Compound, Symmetry, System, Functional, Remark, Result
In8P3Sb5, Cm, -, r²SCAN, -, energy of formation -0.24 eV per atom
TaNb2Mn3, "P4/mmm, tetragonal", "(110) facet, film 6.4 angstroms in thickness", AM05, -, density of states within about 0.2 eV of the Fermi level 1.004 states/eV per atom; spin polarisation near the Fermi level -46.66 %; largest spin moment on one atom 1.998 μB
Pt5Al, "Cmmm, orthorhombic", -, r²SCAN, -, density of states within about 0.2 eV of the Fermi level 0.750 states/eV per atom
Sr2AlGeAs, "P21/m, monoclinic", -, PET-OMat-S (machine-learned potential), -, lowest optical phonon at the zone centre (negative if imaginary) 49.34 cm⁻¹
LaScBi2O6, "R3, rhombohedral", -, r²SCAN, -, lattice constant a 6.046 Å; lattice constant c 14.79 Å
CuSiO3, "Pmma, orthorhombic", -, rev-vdW-DF2, not the ground state, largest spin moment on one atom 0.634 μB
Hf4IrZn3, Pmmm, "neutral Hf vacancy (next to 6 Hf, 2 Ir and 6 Zn), 32-atom cell", r²SCAN+SOC, -, density of states within about 0.4 eV of the Fermi level 0.471 states/eV per atom
zinc-blende ZnPo, -, -, optB86b-vdW, -, theoretical band gap 0.00 eV
Sc4InAlN6, "Pmm2, orthorhombic", "Sb on the N site (site 1 of 6), substitution level 1/24", HSE06, -, theoretical widest gap near the Fermi level 1.513 eV; theoretical gap between filled and empty levels 1.513 eV
Mg3Pd2Ag3, "P-62m, hexagonal", "(10-10) facet, film 18.8 angstroms in thickness", r²SCAN, -, mean distance to the nearest neighbour 2.731 Å; distance between the film's outermost nuclei 17.30 Å; shortest distance between two atoms 2.634 Å
SnSi4C3Ge2, "P3m1, trigonal", "neutral Si antisite on the Ge site (site 2 of 2), 30 atoms per supercell, pure elements as reference", PET-OMAD-S (machine-learned potential), -, defect formation energy -0.22 eV
WP4, C2/c, "(001) surface, 10.9 Å film", PBEsol, -, density of states within about 0.2 eV of the Fermi level 0.318 states/eV per atom